DFT results

Q: What does B3LYP-D4/C-PCM give for the fourth intermediate in the aqueous oxidation of the In-P bond of In(OH)2(H2O)-PH2 (a cluster model of InP) by H2O2 (2 further explicit waters, etchant at 1 mol/L, multistep oxidation; at this point: with the bond whole and a new group other than water on the metal after the oxidant has split)?
A: The internuclear distance of the scissile In–P bond to the leaving group is 2.546 Å.